DFT results

reaction of the OH⁻ ion with Ge(SiH₃)F₂-H (a cluster model of SiGe) in water that breaks the Ge-H bond, 3 further explicit waters, etchant at 1 mol/L, associative path | r2SCAN-D4/SMD//B3LYP-D4 (remark: this method missed its lab check) | free-energy difference at 25 °C (first intermediate, an adduct, minus separated reactants) -50.8 kJ/mol | free energy of intermediate 2, with the bond cleaved and a new group on the centre, relative to the isolated reactants at 25 °C 65.7 kJ/mol | Gibbs energy ΔG of transition state 3 (hydrogen transfer step) with respect to infinitely separated reactants at 25 °C 60.9 kJ/mol | Gibbs free energy of the product complex relative to the separated reactants at 25 °C -79.1 kJ/mol
Ge–O bond cleavage in GeF₃-OSiH₃ (a cluster model of SiGe oxide) by H₃PO₄ in aqueous solution, 3 further explicit waters, etchant at 1 mol/L, associative path | ωB97M-V/SMD//B3LYP-D4 (remark: this method missed its lab check) | free-energy difference at 25 °C (first intermediate, an adduct, minus separated reactants) -26.8 kJ/mol | relative free energy of TS2 at 25 °C (Ge-O bond formation, separated reactants taken as zero) -15.7 kJ/mol | ΔG(IM2) relative to isolated reactants (adduct, T = 25 °C) -52.1 kJ/mol | Gibbs free energy of the third intermediate (adduct) relative to the separated reactants at 25 °C -43.7 kJ/mol | Gibbs free energy of the fourth transition state (H transfer) relative to the separated reactants at 25 °C -33.6 kJ/mol | Gibbs free energy of the fourth intermediate (adduct) relative to the separated reactants at 25 °C -36.3 kJ/mol